Crystal  Symmetry  System  Theory  4th shortest Fe–O interatomic distance [Å]  Fe–O stretching force constant for the 4th nearest O atom [eV/Å²]  5th shortest Fe–O interatomic distance [Å]  Fe–O stretching force constant for the 5th nearest O atom [eV/Å²]  6th shortest Fe–O interatomic distance [Å]  Fe–O stretching force constant for the 6th nearest O atom [eV/Å²]
monoclinic ZrO2  P21/c  Fe on Zr's site, charge -1, 5 unpaired electrons  DFT-PBEsol  2.16  -0.7  2.22  -0.9  2.34  -2.3